DFT results

Calculations on Zr2SrBaO6 [P4/mmm] with PET-OMat-S (machine-learned potential) yield an atomic volume of 15 Å³/atom.
With revPBE, we obtain for TiZrHfPb3O9 [P3m1] (-1% isotropic strain within the (0001) plane) an atomic volume of 14 Å³/atom.
With PBEsol, we obtain for IrSrBaO4 [I4mm] ([100], [001] shear strain component = +4.5%) a nearest-neighbor distance averaged over all atoms of 2.155 angstrom, a shortest bond length from Ba to its first coordination sphere of 2.524 angstrom and a largest Ba–ligand distance in the first coordination shell of 2.893 angstrom.
With GFN1-xTB (tight binding), we obtain for W2Se3S [Cm] (+0.8% isotropic strain within the (001) plane) an atomic volume of 18 Å³/atom.
Calculations on Sn2Cs2Br3I3 [Pmmm] (-0.75% isotropic strain within the (001) plane) with LDA (remark: doubtful) yield an E_strained − E_unstrained of 0.893 meV/atom.
Calculations on a sheet of NbSSe with PBE yield an electron work function of 5.8 eV.
With PBEsol, we obtain for PdPtFe6 [P4/mmm] an enthalpy of formation of 0.0 eV atom⁻¹.
Calculations on Si3CO8 [C2] with PBE yield an εs of 5.
Calculations on Si7Ge [P-43m] (-1.2% isotropic strain within the (001) plane) with GFN1-xTB (tight binding) yield an E_strained − E_unstrained of 2.653 meV/atom and a ⟨σ∥⟩ (tension positive) of -1.611 GPa.
Calculations on Al2Nb3HfC2 [P3m1] with MACE-MPA-0 (machine-learned potential) yield an atomic volume of 15 Å³/atom.
Calculations on AlScYN3 [Imm2] (in the unit cell of YScGaN3) with r2SCAN yield a calculated energy gap of 1.0 eV.
With SevenNet-0 (machine-learned potential), we obtain for ZrSe2 [P6_3/mmc] (remark: doubtful: it includes the strain energy of another functional's geometry) an enthalpy of formation of -1.3 eV atom⁻¹.
Calculations on CdZn5S4Se2 [P3m1] with PBEsol+D3(BJ) (remark: doubtful: it includes the strain energy of another functional's geometry) yield an enthalpy of formation of -0.7 eV atom⁻¹.
With PBEsol, we obtain for a sheet of Ta2BiYO4S4 (remark: doubtful) an ionization potential (IP) of 5.0 eV.
Calculations on 3R-CuYO2 with PBEsol yield a lowest optical phonon frequency at Γ (imaginary shown as negative) of 123.1 cm-1, a mean high-frequency relative permittivity of 5.027, a long-wavelength index of refraction (isotropic average) of 2.242 and an optical anisotropy Δn (ne − no) of -0.138.
With PBEsol, we obtain for LuLaO3 [P3m1] (ε_biax = +2% in the (0001) plane, all other strains zero) (remark: without LO-TO splitting) a top zone-centre optical mode of 509 cm-1.